Simulation summary

ScCo<sub>3</sub>Zn<sub>9</sub> (space group C2/m, monoclinic) by r²SCAN => ħω_p 3.51 eV, rms Fermi velocity ⟨v_F²⟩^(1/2) 3.89 ×10⁵ m/s, ρ·λ 17.5 ×10⁻¹⁶ Ω m², smallest principal plasma frequency 2.99 eV, highest plasma frequency ω<sub>p</sub> in any direction 3.79 eV, resistivity × MFP along the best axis 14.6 ×10⁻¹⁶ Ω m²
K<sub>2</sub>TlNi<sub>3</sub>F<sub>12</sub> (space group R-3m, rhombohedral) by r²SCAN+U => atomic volume 14.9 A^3/atom
A15 V3Ir (space group Pm-3n) by r²SCAN => enthalpy of formation -0.56 eV/atom
Ba<sub>4</sub>SiSb<sub>4</sub> (space group P4<sub>2</sub>/nmc, tetragonal) by r²SCAN+rVV10 => electron effective mass in the ab plane 0.47 m0, c-axis electron effective mass 1.2 m0
Ca3YPt4 (space group I4/mmm) by r²SCAN => total DOS at the Fermi energy calculated with SOC 0.35 per eV per atom, cohesive energy E<sub>c</sub> including the spin-orbit interaction 4.85 eV/atom
SmTbEr2N4 (space group P2/m) by HSE (remark: 4f levels left out) => calculated smallest direct gap 0.79 eV
Sc6SnGe2Se3 (space group C2/m) by r²SCAN => imaginary part of the interband dielectric function at 0.5 eV 19, imaginary part of the interband dielectric function at 0.75 eV 16, imaginary part of the interband dielectric function at 1 eV 16, imaginary part of the interband dielectric function at 1.25 eV 16, imaginary part of the interband dielectric function at 1.5 eV 18, imaginary part of the interband dielectric function at 2 eV 14
BaAgGa11 (space group C2/m) by r²SCAN => density of states at the Fermi level 0.34 per eV per atom